Simulation summary

nitrogen incorporated in place of oxygen in an amorphous oxide of In, Ga and Zn in the atomic ratio 2:1:1 (in place of an O atom that was bonded to Ga at 1.83 and 1.88 Å and In at 2.12 Å, Fermi level at the bottom of the conduction band, with 1/2 N<sub>2</sub> and 1/2 O<sub>2</sub> as references) was studied in HSE06 (remark: a learned potential made the glass; not checked against measurements, and a related check on crystals missed; one site in one model), where its E^f (q = +1) equals 5.25 eV and its E^f (q = -1) equals 3.94 eV. Within RPBE//rev-vdW-DF2, the cyclo-C(CH<sub>2</sub>CH<sub>3</sub>)(O)CHCHCHCH adsorption structure on Ni(111) (remark: the same calculation in rev-vdW-DF2 missed its lab check) is found to have an energy of formation from CH<sub>4</sub>(g), H<sub>2</sub>O(g) and H<sub>2</sub>(g) of 9.08 eV. CH<sub>3</sub>CO adsorbed on O-precovered Ru(0001) with 13.8 O atoms per nm² (lateral cell area: 1.02 nm²) was studied in rev-vdW-DF2 (remark: this method missed its lab check on clean surfaces), where its energy of formation from CH<sub>4</sub>(g), H<sub>2</sub>O(g) and H<sub>2</sub>(g) equals 2.83 eV and its change in adsorption energy relative to the clean surface (positive = weaker binding) equals 1.45 eV. CH<sub>3</sub>C(O)CHC(CH<sub>2</sub>)O_ad on the mixed Co–Si termination of CoSi(100) already covered by Si adatoms at an areal density of 15.4 nm⁻² (lateral cell area: 1.17 nm²) was studied in r2SCAN+rVV10//rev-vdW-DF2 (remark: the same calculation in rev-vdW-DF2 missed its lab check on clean surfaces; the surface itself rearranges; an adsorbed state may be short-lived; the slab's lower magnetic state isn't used), where its energy of formation from CH<sub>4</sub>(g), H<sub>2</sub>O(g) and H<sub>2</sub>(g) equals 4.54 eV and its change in adsorption energy relative to the clean surface (positive = weaker binding) equals 0.08 eV. Ta(NH2)Cl2 adsorbed on N-terminated ε-TaN(10-11) was studied in RPBE//rev-vdW-DF2 (remark: the same calculation in rev-vdW-DF2 missed its lab check), where its ΔE<sub>f</sub> [Ta(s), HCl(g), NH<sub>3</sub>(g), H<sub>2</sub>(g) reference] equals -3.99 eV. the BN/Ir(211) adsorption system was studied in r2SCAN+rVV10//rev-vdW-DF2 (remark: the same calculation in rev-vdW-DF2 missed its lab check), where its energy of formation from BH<sub>3</sub>(g), NH<sub>3</sub>(g) and H<sub>2</sub>(g) equals -2.10 eV. Within r²SCAN, interstitial H near the a-SiO<sub>2</sub>/a-InGaZnO<sub>4</sub> interface (0.6 Å into the amorphous InGaZnO4 from interface 2, bonded to 1 O at charge +1, bonded to 1 O at charge -1, Fermi level at the VBM of amorphous InGaZnO4, against H2 molecules) (remark: one site in one model; its depth differs with its charge; not checked against measurements) is found to have a defect formation energy E<sub>f</sub> for q = +1 of -2.09 eV. Within HSE06, an interstitial O2 molecule in amorphous InGaZnO4 of low density (4.75 g/cm³) (at a site beside a void where it rests at charge 0 as a triplet O2 molecule, with O bonded to no metal, and O bonded to Zn at 2.45 Å, Fermi level at the conduction band minimum, against O2 gas) (remark: a learned potential made the glass; not checked against measurements, and a related check on crystals missed; without dispersion; one site in one model) is found to have an E^f (q = 0) of -0.03 eV.